First-principles data

(2×2)-O_fcc/Ir(111) at θ_O = 0.25, surface O atom (bonded to Ir, and to Hf of the adsorbate; 0.8 Å above the adsorbate-free surface's top heavy atom) beside reacted HfI4 (split into HfI3 (on Ir and O) and I (on Ir)), adsorbed at a surface density of 0.98 × 10¹⁴ per cm² | r2SCAN ΔSCF on r2SCAN+rVV10 geometries (remark: its lab check passed, but had no case like this; other products may be lower) | core-level O 1s binding energy (from the Fermi level, calibrated to one measured line) 528.98 eV
the gas-phase dissociative ionization e⁻ + GaOBr → GaO + Br⁺ + 2 e⁻ | r2SCAN-D4//ωB97X-D3(BJ) (remark: not checked against measurements) | thermochemical threshold energy at 0 K 15.00 eV